DFT results

Q: What does rev-vdW-DF2 give for RhCp(CO)2 adsorbed on Rh(211) precovered with 1.7 (Cp) per nm² (1.78 nm² cell) (remark: the layer rearranges into a higher form than its reference, and a lower one may exist; an adsorbate's ring lies on the surface, and has nearly left its metal; the search may have missed a lower arrangement of the layer)?
A: The shortest Rh(adsorbate)–Rh(surface) bond length is 2.62 Å, the minimum bond length from adsorbed-species carbon to surface rhodium is 1.99 Å, the longest rhodium-carbon bond length in the adsorbate is 2.38 Å, the Rh-H bond length of the adsorbed species is 1.90 Å, the C-H bond length of the adsorbed species is 1.15 Å and the max. C-C bond length (adsorbate) is 1.49 Å.